Computed values

At the r2SCAN+rVV10 level, Dy-doped zinc-blende AlN (25% of cations replaced) (stress-free, one quasi-random Al36Dy12N48 cell) shows a cell volume normalised by the number of cation sites of 24.04 Å^3.
According to r2SCAN meta-GGA, Mn at the Σ5 (001) twist grain boundary in bcc Mo (one solute atom per 0.99 nm²) (remark: only its sign was checked against measurements) has a Rice-Wang change in cleavage work per impurity atom (negative when embrittling), impurity at its minimum-energy site on either cleaved surface of -0.73 eV and an areal change in separation energy caused by the solute, for the most favorable site on either fracture surface of -0.12 J m-2.
According to r2SCAN ΔSCF on r2SCAN+rVV10 geometries, an F atom (bonded to Hf of the surface) of reacted HF (split into F (on Hf) and H (on O)) on amorphous HfO2 with 6.7 F atoms/nm² (coverage 0.84 per nm²) (remark: its lab check passed, but had no case like this; one small patch, and a learned potential made the glass; the surface is metastable, as it has a lower form; other products may be lower) has a F 1s core-level binding energy (CLBE, from the surface's pre-adsorption vacuum level, aligned to one measured peak) of 689.40 eV.
At the HSE06 on r2SCAN geometries level, a Ga atom (bonded to 5 O; 3.32 Å from the defect) at an O vacancy (charge +2; the missing O was bonded to 4 In; nearest metals In at 2.3 Å, In at 2.4 Å, In at 2.4 Å, Zn at 2.8 Å and In at 3.3 Å) in amorphous In-Ga-Zn oxide (In:Ga:Zn = 1:1:2) (remark: such values missed their lab check; a learned potential made the glass; includes a lasting rearrangement of the glass) shows a ⁷¹Ga quadrupole coupling C_Q (eQV_zz/h) of 17.0 MHz.
At the HSE06 hybrid DFT level, a near-interface C_Si defect in SiO2/4H-SiC(11-20) (2.1 Å into the amorphous SiO2 from interface 2, at a site bonded to 4 O) (remark: one site in one model) shows a total spin moment in charge state +1 of 1 Bohr magnetons, a shortest bond length of the C atom, to O, charge state +1 of 1.264 Å, an atomic charge of C in the intrinsic atomic orbital basis, charge state +1 of 0.83 e and a maximum on-site spin moment from Hirshfeld partitioning, on O, charge state +1 of 0.53 Bohr magnetons.
At the TASK level, an N vacancy with added 2 H near the interface of Al2SiO5 on GaN(0001) (1.5 Å into the GaN from interface 1, the Ga face, (0001), of GaN against Al2SiO5) (remark: one site in one model; its depth differs with its charge; the same calculation in HSE06 missed its lab check) shows an E_t − E_v (+1/-1), GaN of 2.72 eV.
According to r2SCAN+rVV10, the band of the umbrella of CH3 bonded to C (2 modes per cell) at the reacting site before the step O-AlMe(OiPr)* + H2O → O-Al(OH)(OiPr)* + CH4 (earlier: AlMe2(OiPr) monomer binds at O-H and loses Me as CH4) on InGaZnO4 (amorphous, surface OH: 6.9 nm⁻²) (1.2 nm² cell) (remark: such values missed their lab check in r2SCAN+rVV10; one small patch, and a learned potential made the glass) has a harmonic frequency ω of the band's lowest-frequency mode of 1383 cm-1 and a max. harmonic freq. in the band of 1401 cm-1.
According to rev-vdW-DF2, the band of the symmetric Si-C stretch of CH3 bonded to Si (mixed with the Al-O stretch of O bonded to Al and Si; one mode per cell) at the reacting site after the step O-H* + SiMe3(NMe2) → O-SiMe3* + HNMe2 on Al2O3 (amorphous, surface OH: 7.2 nm⁻²) (1.1 nm² cell) (remark: not checked against measurements; one small patch, and a learned potential made the glass; the product may have lower forms) has an I_IR per cell (E ⊥ surface) of 4.9 km/mol.